Relaxed structures from a DFT study of Fe on Si's site in SiC (F-43m); 3C polytype

They can include metastable forms, forms that only their symmetry keeps from distorting, and reference structures, such as a clean host or a free molecule. Many lattices were held, and may come from another functional. Learned potentials proposed many of the starting structures, and made any amorphous part.

A supercell with the defect (108 C, 1 Fe and 107 Si atoms), relaxed in HSE06:
216
Lattice="0 13.0701 0 -13.0701 0 0 0 0 13.0701" pbc="T T T"
Si -8.713 0 0
Si -4.357 0 0
Fe 0 0.001 0
Si -6.535 2.178 0
Si -2.178 2.178 0.01
Si -4.357 4.357 0.001
Si 0 4.357 0
Si -10.892 6.535 0
Si -6.535 6.535 0
Si -2.178 6.535 0
Si -8.713 8.713 0.001
Si -4.357 8.713 -0.001
Si 0 8.713 0
Si -10.892 10.892 0.01
Si -6.535 10.892 0
C -11.977 1.093 1.093
C -7.625 1.089 1.089
C -3.272 1.091 1.092
C -9.803 3.267 1.088
C -5.447 3.268 1.09
C -1.092 3.272 1.092
C -11.981 5.445 1.089
C -7.624 5.446 1.09
C -3.268 5.447 1.09
C -9.802 7.623 1.09
C -5.445 7.625 1.09
C -1.089 7.625 1.089
C -11.979 9.798 1.092
C -7.623 9.802 1.09
C -3.267 9.803 1.088
C -9.798 11.978 1.092
C -5.445 11.981 1.089
C -1.093 11.977 1.093
Si -6.535 0 2.178
Si -2.178 0.009 2.178
Si -8.715 2.177 2.177
Si -4.359 2.18 2.18
Si -0.01 2.178 2.178
Si -10.893 4.355 2.177
Si -6.536 4.357 2.179
Si -2.18 4.359 2.18
Si -8.713 6.534 2.179
Si -4.357 6.536 2.179
Si 0 6.535 2.178
Si -10.891 8.711 2.18
Si -6.534 8.713 2.179
Si -2.177 8.715 2.177
Si -13.061 10.892 2.178
Si -8.711 10.89 2.18
Si -4.356 10.893 2.177
Si -10.892 13.06 2.178
C -9.803 1.088 3.267
C -5.447 1.09 3.268
C -1.092 1.091 3.272
C -11.982 3.267 3.267
C -7.625 3.267 3.267
C -3.268 3.268 3.268
C -9.803 5.445 3.267
C -5.446 5.446 3.268
C -1.09 5.447 3.268
C -11.981 7.623 3.268
C -7.624 7.624 3.268
C -3.267 7.625 3.267
C -9.802 9.802 3.268
C -5.445 9.803 3.267
C -1.088 9.803 3.267
C -11.979 11.978 3.272
C -7.623 11.98 3.268
C -3.267 11.982 3.267
Si -4.357 0.001 4.357
Si 0 0 4.357
Si -10.893 2.177 4.356
Si -6.536 2.179 4.357
Si -2.18 2.18 4.359
Si -8.714 4.356 4.356
Si -4.358 4.358 4.358
Si -0.001 4.357 4.357
Si -10.892 6.534 4.357
Si -6.535 6.535 4.357
Si -2.179 6.536 4.357
Si -8.713 8.713 4.358
Si -4.356 8.714 4.356
Si 0.001 8.713 4.357
Si -10.891 10.89 4.359
Si -6.534 10.891 4.357
Si -2.177 10.893 4.355
Si -8.713 13.069 4.357
C -11.981 1.089 5.445
C -7.624 1.089 5.446
C -3.268 1.09 5.447
C -9.803 3.267 5.445
C -5.446 3.268 5.446
C -1.09 3.268 5.447
C -11.981 5.446 5.446
C -7.625 5.445 5.446
C -3.268 5.446 5.446
C -9.802 7.624 5.446
C -5.446 7.624 5.446
C -1.09 7.625 5.446
C -11.981 9.802 5.447
C -7.624 9.802 5.446
C -3.267 9.803 5.445
C -9.802 11.98 5.447
C -5.446 11.98 5.445
C -1.089 11.981 5.445
Si -10.892 0 6.535
Si -6.535 0 6.535
Si -2.178 0 6.535
Si -8.713 2.179 6.535
Si -4.357 2.179 6.536
Si 0 2.178 6.535
Si -10.892 4.357 6.535
Si -6.535 4.357 6.535
Si -2.179 4.357 6.536
Si -8.713 6.535 6.535
Si -4.357 6.535 6.535
Si 0 6.535 6.535
Si -10.892 8.713 6.536
Si -6.535 8.713 6.535
Si -2.179 8.713 6.534
Si -8.713 10.891 6.536
Si -4.357 10.891 6.534
Si 0 10.892 6.535
C -9.802 1.09 7.623
C -5.446 1.089 7.624
C -1.089 1.089 7.625
C -11.98 3.268 7.623
C -7.624 3.268 7.624
C -3.267 3.267 7.625
C -9.802 5.446 7.624
C -5.446 5.445 7.625
C -1.09 5.446 7.624
C -11.981 7.624 7.624
C -7.625 7.625 7.625
C -3.268 7.624 7.624
C -9.803 9.803 7.625
C -5.446 9.803 7.624
C -1.09 9.802 7.623
C -11.981 11.981 7.625
C -7.624 11.98 7.624
C -3.268 11.98 7.623
Si -8.713 0.001 8.713
Si 0 0 8.713
Si -10.891 2.18 8.711
Si -6.535 2.179 8.713
Si -2.177 2.177 8.715
Si -13.069 4.357 8.713
Si -8.713 4.357 8.713
Si -4.356 4.356 8.714
Si -10.892 6.535 8.713
Si -6.535 6.535 8.713
Si -2.179 6.534 8.713
Si -8.714 8.714 8.714
Si -4.358 8.713 8.713
Si -0.001 8.713 8.713
Si -10.893 10.893 8.714
Si -6.536 10.891 8.713
Si -2.18 10.89 8.711
Si -4.357 13.069 8.713
C -11.978 1.092 9.798
C -7.623 1.09 9.802
C -3.267 1.088 9.803
C -9.802 3.268 9.802
C -5.445 3.267 9.803
C -1.088 3.268 9.803
C -11.98 5.447 9.802
C -7.624 5.446 9.802
C -3.267 5.445 9.803
C -9.803 7.625 9.803
C -5.446 7.624 9.802
C -1.09 7.623 9.802
C -11.982 9.803 9.803
C -7.625 9.803 9.803
C -3.268 9.802 9.802
C -9.803 11.982 9.803
C -5.447 11.98 9.802
C -1.092 11.978 9.798
Si -10.892 0.01 10.892
Si -6.535 0 10.892
Si -13.06 2.178 10.892
Si -8.711 2.179 10.891
Si -4.356 2.177 10.893
Si -10.891 4.359 10.89
Si -6.535 4.357 10.892
Si -2.177 4.356 10.893
Si -8.713 6.535 10.892
Si -4.357 6.534 10.892
Si 0 6.535 10.892
Si -10.893 8.714 10.893
Si -6.536 8.713 10.892
Si -2.18 8.711 10.891
Si -8.714 10.893 10.893
Si -4.359 10.89 10.891
Si -0.01 10.892 10.892
Si -2.178 13.06 10.893
C -9.798 1.092 11.978
C -5.445 1.089 11.981
C -1.093 1.093 11.977
C -11.978 3.272 11.978
C -7.623 3.268 11.98
C -3.267 3.267 11.982
C -9.802 5.447 11.98
C -5.446 5.446 11.981
C -1.089 5.445 11.981
C -11.981 7.625 11.981
C -7.624 7.624 11.981
C -3.268 7.623 11.981
C -9.803 9.803 11.982
C -5.447 9.802 11.981
C -1.092 9.798 11.979
C -11.977 11.977 11.977
C -7.625 11.981 11.981
C -3.272 11.978 11.979
Si -10.892 2.178 13.06
Si -8.713 4.357 13.069
Si -2.178 10.893 13.061
